Calculated properties

* the reaction Ni(tmeda)Cl2* + AlH3* → Ni(tmeda)Cl* + AlH3Cl* on Al-terminated Ni2Al3(10-11), tmeda: tetramethylethylenediamine: RPBE//rev-vdW-DF2 (remark: an earlier saddle may be higher) activation barrier from reactants adsorbed at infinite separation 0.59 eV
* reaction Ni(EtCp)2* → Ni(EtCp)* + (EtCp)* on Al/Ni-terminated NiAl(110) precovered with 4.9 C2H5 per nm², slab area 1.64 × 10⁻¹⁴ cm² per cell: harmonic transition-state theory on optB88-vdW//rev-vdW-DF2 (remark: the same calculation in rev-vdW-DF2 missed its lab check on clean surfaces' barriers; only an estimate, as no saddle converged; may be too fast, as any rise to the separated fragments isn't counted) log10(k_f/s⁻¹) at 200 °C -7.0, log10(k_f/s⁻¹) at 300 °C -3.7, log10(k_f/s⁻¹) at 400 °C -1.3, log10 γ (reaction probability per gas-phase collision with the surface, no blocking by the layer, 300 °C) -12.8
* monoclinic HfO2 [P21/c], La on Hf's site next to Ta on Hf's site, charge -1, spin 1/2, about C1 symmetry, nucleus: O with 1 Hf at 2.01 Å, 1 Ta at 2.02 Å and 1 La at 2.40 Å, 2.02 Å from the atom with the most spin: DD-PBE0 on HSE06 geometries ¹⁷O Fermi contact term 4.51 MHz, anisotropic ¹⁷O hyperfine coupling constant b (A∥ = a + 2b) -3.74 MHz, ¹⁷O quadrupolar coupling constant C_Q -2.16 MHz, net spin within the atom's Voronoi cell 0.040 electrons
* bixbyite In2O3, complex formed by nitrogen on the oxygen site and magnesium on the indium site, charge +1, C1 symmetry, local vibrational mode: the highest of 2, mainly a stretch of O-N: r²SCAN proportion of the vibrational mode's kinetic energy localised on the nitrogen of the defect 0.56, normalized kinetic energy distribution (KED) weight in the mode for a neighboring O atom 1.38 Å away from the defect's N 0.44, tilt of the defect N atom's oscillation direction away from ⟨110⟩ 8 °